DFT results

With PBEsol, we obtain for MgLaAg2Al (No. 119) a density of 6.122 g/cm³, a mean distance to the nearest neighbour of 2.817 Å, a lattice constant a of 4.311 Å, a lattice constant c of 11.85 Å and a mean distance from the Ag site to its 5 nearest neighbours of 2.693 Å.
With r2SCAN, we obtain for CoMnCr4Se8 (No. 216) (remark: not the ground state) a density of 5.347 g/cm³, a mean distance to the nearest neighbour of 2.484 Å, a lattice constant a of 10.58 Å and a mean distance from the Co site to its 4 nearest neighbours of 2.437 Å.
Calculations on VPd2Au (No. 69) with PBEsol yield a density of 12.99 g/cm³, a mean distance to the nearest neighbour of 2.745 Å, a lattice constant a of 5.490 Å, a lattice constant b of 5.497 Å, a lattice constant c of 7.804 Å and a mean distance from the Au site to its 12 nearest neighbours of 2.751 Å.
With r2SCAN, we obtain for BaPt2BAs (No. 107) a density of 10.07 g/cm³, a mean distance to the nearest neighbour of 2.462 Å, a lattice constant a of 4.067 Å, a lattice constant c of 12.22 Å and a mean distance from the Pt site to its 2 nearest neighbours of 2.140 Å.
With r2SCAN+rVV10, we obtain for MgBeC4 (No. 65) a density of 2.010 g/cm³, a mean distance to the nearest neighbour of 1.488 Å, a mean distance from Mg to its 2 nearest neighbours of 2.200 Å and a mean distance from Be to its 2 nearest neighbours of 1.740 Å.
Calculations on rock-salt GeS (Fm-3m) with r2SCAN+rVV10 yield a density of 4.488 g/cm³, a mean distance to the nearest neighbour of 2.685 Å, a lattice constant a of 5.371 Å and a mean distance from the Ge site to its 6 nearest neighbours of 2.685 Å. Measurements on GeS (amorphous) find a density of 3.31 g/cm³.
With r2SCAN, we obtain for Zn3HgSn8 (No. 221) a density of 7.187 g/cm³, a mean distance to the nearest neighbour of 2.914 Å, a lattice constant a of 6.776 Å and a mean distance from the Hg site to its 8 nearest neighbours of 3.032 Å.
Calculations on Sc2Te2Se (No. 9) with HSE06 yield a density of 4.987 g/cm³, a mean distance to the nearest neighbour of 2.773 Å, a lattice constant a of 12.31 Å, a lattice constant b of 7.095 Å, a lattice constant c of 7.721 Å and a β of the conventional cell of 123.1 °.